First-principles data

| formula | system | theory | remark | BE(Ga 2p3/2) relative to E_vac of the surface prior to adsorption (single-line experimental calibration) [eV] |
|---|---|---|---|---|
| OH-terminated amorphous InGaZnO4 (6.9 OH nm⁻²) | surface Ga atom (bonded to 3 O, and to Cl of the adsorbate; 1.3 Å below the adsorbate-free surface's top heavy atom) beside reacted Si2Cl6 (split into Cl5Si2 (on O) and Cl (on Ga)), areal coverage of 0.86 per square nanometer | PBEsol ΔSCF on r2SCAN+rVV10 geometries | its lab check passed, but had no case like this; one small patch, and a learned potential made the glass; the surface is metastable, as it has a lower form; its calibration, in a metal, may not carry over; other products may be lower | 1122.21 |